According to DFT (PBEsol), monoclinic NbO₄V [No. 7] (under biaxial strain of +1.6% in the (001) plane) has an electronic density of states near the Fermi level (within about 0.4 eV) of 0.394 states/eV per atom, a spin polarisation of the electronic states near the Fermi level of 68.29 %, a largest local magnetic moment (spin contribution) of 1.634 Bohr magnetons, a strain energy of 5.648 meV per atom and an average of the two in-plane principal stresses (tension taken as positive) of 5.507 GPa.